crystal & system & functional & hole mass (harmonic mean over directions) [m_e] \\
\hline
chalcostibite-type CuSbSe2 & -1.5% biaxial strain parallel to (001) & PBEsol & 1.049 \\